Compound; Symmetry; Functional; Remark; E_mix (ref. WMo2Co2 and WMo2Ru2, both I4mm) [meV per atom]
WMo2CoRu; Fmm2; r²SCAN; doubtful: the cell and its end members may not have kept one structure; 29.42